Calculated properties

gas-phase dissociative ionization e⁻ + AlH2Et → AlHEt⁺ + H + 2 e⁻
functional: PBE0-D3(BJ)//ωB97X-D3(BJ)
remark: not checked against measurements
thermochemical threshold at 0 K: 9.96 eV

W at the Σ5 (210)[001] symmetric tilt grain boundary in fcc Cu, taking the place of copper atoms, 7.0 solute atoms per square nanometre
functional: PBEsol + Landauer transport
remark: the same calculation in r2SCAN missed its lab check on pure metals' clean boundaries; may not be converged
impurity-induced excess boundary resistance (resistance × area): 0.926 fΩ m²
RA product: 1.06 fΩ m²
mean electron reflection probability: 55.3 %
areal Landauer conductance: 0.5191 ×10¹⁵ S/m²

amorphous InGaZnO_x (In/Ga/Zn molar ratio 1/2/1), O atom (bonded to 1 In and 2 Ga; 3.93 Å from the defect) at an O vacancy holding one H (charge +1; as H on metal; the missing O was bonded to 1 Ga and 3 Zn; nearest metals Zn at 1.7 Å, Zn at 1.9 Å, Zn at 2.1 Å, Ga at 2.7 Å and In at 3.5 Å)
functional: HSE06 on r2SCAN geometries
remark: such values missed their lab check; a learned potential made the glass
C_Q(¹⁷O): 4.75 MHz

single nickel solute atom on a substitutional site 2.3 Å below the (111) surface of platinum
functional: rev-vdW-DF2
remark: this method missed its lab check on pure metals; magnetic, but relaxed without spin
E_sub (Ni replacing Pt, vs. solid Pt and FM solid Ni): -0.22 eV

the reactant complex of the gas-phase reaction MoO2Br2 + SiH3OH → MoO(OSiH3)(OH)Br2, singlet; second reactant: a molecular model of a lone silanol, in its smallest model; surface modeled: silica
functional: r2SCAN-D4//ωB97X-D3(BJ)
remark: not checked against measurements
ΔH(298 K) relative to separated reactants: -27.2 kJ/mol

CoCp(CO)2 adsorbed on hydroxylated monoclinic HfO2(-111), with 2.3 terminal OH and 2.3 bridging OH per nm², coverage 0.76 per nm², intact
functional: r2SCAN+rVV10
remark: not checked against measurements; a bond of the surface opens
adsorption energy (negative if bound): -1.10 eV

Ni3P (I-4), r2SCAN structure
functional: r2SCAN + Boltzmann transport with a constant relaxation time
remark: this method missed its lab check on Hall coefficients for a constant mean free path; so anisotropic that a polycrystal's value can lie far from the mean
normal Hall coefficient at 295 K (low field along a, negative for n-type conduction): -0.397 ×10⁻¹⁰ m³/C
low-field ordinary R_H (295 K, H ∥ c): 7.60 ×10⁻¹⁰ m³/C
ordinary Hall effect (OHE) coefficient averaged over orientations at 295 K (weak field, negative for electrons): 2.27 ×10⁻¹⁰ m³/C

a-SiO2 on a-InGaZnO4 (model 2), added F atom (bonded to 1 Ga at 1.86 Å and 1 Zn at 2.06 Å with an angle of 126°; 3.9 Å into the amorphous InGaZnO4 from the interface) at an O vacancy with added 2 F (charge 0; 2.9 Å into the amorphous InGaZnO4 from the interface) in a stack
functional: PBEsol ΔSCF on HSE06 geometries
remark: atoms' shifts narrowly missed their lab check; one small model of the interface; includes a wider rearrangement of the stack
F 1s BE vs. amorphous InGaZnO4 VBM (calibrated to one measured line): 683.53 eV

Al2O3(0001) (α phase, clean surface), ordered monolayer of the thiol C6HF5S (R-SH → RS* + H*, R = pentafluorophenyl, H* on a surface anion)
functional: BEEF-vdW on rev-vdW-DF2 geometries
remark: this kind of calculation missed its lab check; at one density or more, a surface atom has sunk, which raises the work function, and another form may be as low
grafting density giving the lowest per-molecule energy (of 2.04, 2.56 and 3.41): 2.04 molecules/nm²

gaseous BMe2(NHMe), name: dimethyl(methylamino)borane
functional: PBE0-D3(BJ)//ωB97X-D3(BJ)
remark: not checked against measurements
IP_ad: 8.79 eV

intermetallic ScAl (Pm-3m, no. 221), vacancy-mediated Sc self-diffusion jump, jump vector (1, 0, 0) in fractional coordinates, jump length 3.37 Å
functional: RPBE + a wind-force scattering model
remark: the same calculation in r2SCAN missed its lab check; may depend on the cell's size; the crystal distorts easily, so it may depend on the cell; the calculated sign isn't robust; its sign is often wrong in transition metals
K (= Z*_w·ρ, j ∥ jump direction, negative along the electron flow): -9 micro-ohm cm

adsorbate-free (111) surface of CoSi2 with Si/Co/Si as its top three atomic layers, surface Co atom (bonded to 7 Si, and to Cl of the adsorbate; 0.5 Å below the adsorbate-free surface's top heavy atom) beside reacted SiMeCl3 (split into CH3Cl2Si (on Co and Si) and Cl (on Co and Si)), adsorption density 0.91 nm⁻²
functional: r2SCAN ΔSCF on r2SCAN+rVV10 geometries
remark: its lab check passed, but had no case like this; its calibration, in a metal, may not carry over; other products may be lower
binding energy of the Co 2p3/2 photoemission line (zero at the Fermi level, calibrated using one measured line): 778.29 eV

the aqueous cleavage of the Si-N bond of Si(NH2)2-NH in the ring Si(NH2)2NH(SiH2NH) (a cluster model of silicon nitride) by HF with H3O⁺, 3 further explicit waters, etchant at 1 mol/L, its parts already together, associative path
functional: LC-ωPBE-D3(BJ)/SMD//B3LYP-D4
remark: this method missed its lab check
free energy of the pre-reaction complex with respect to the isolated reactants at 25 °C: -28.0 kJ/mol
relative Gibbs energy of TS1 (Si-F bond forming and H transfer, 25 °C, separated reactants taken as zero): -13.3 kJ/mol
Gibbs energy change from the separated reactants to the first intermediate (adduct) at 25 °C: -66.0 kJ/mol
ΔG(IM2) relative to isolated reactants (adduct, T = 25 °C): -125.2 kJ/mol
G(TS3, Si-N breaking) − ΣG(isolated reactants) at 25 °C: -119.1 kJ/mol
ΔG(separated reactants → product complex) at 25 °C: -236.4 kJ/mol

elementary step Ru(CH3C(O)CHC(CH2)O)(ads) → Ru(ads) + CH3C(O)CHC(CH2)O(ads) on the Ru(10-11) surface
functional: harmonic transition-state theory on optB88-vdW//rev-vdW-DF2
remark: the same calculation in rev-vdW-DF2 missed its lab check on barriers
log10 of the forward rate constant in s⁻¹ at 200 °C: 5.8
log10 of the forward rate constant in s⁻¹ at 300 °C: 7.0
log10 of the forward rate constant in s⁻¹ at 400 °C: 8.0
log10 of the reverse rate constant in s⁻¹ at 300 °C, per site at unit coverages: 4.6

isolated B⁰–Ge⁰ atom pair, lowest-energy state found, separate α and β spatial orbitals
functional: scalar-relativistic r2SCAN
⟨S²⟩ value at R = 0.8 Å: 0.76
⟨S²⟩ value at R = 0.9 Å: 0.76
⟨S²⟩ value at R = 1 Å: 0.76
⟨S²⟩ value at R = 1.1 Å: 0.76
⟨S²⟩ value at R = 1.2 Å: 0.76
⟨S²⟩ value at R = 1.3 Å: 0.85

clean (110) facet of W, HfI4 adsorbed on a full inhibitor layer of acetylacetone (enol) (bound by Hacac → C5H7O2* + ½ H2; 2.7 per nm²), less one molecule per cell,, 1.48 nm² surface unit cell
functional: r2SCAN+rVV10
remark: not checked against measurements
molecular adsorption energy (negative if bound): -3.72 eV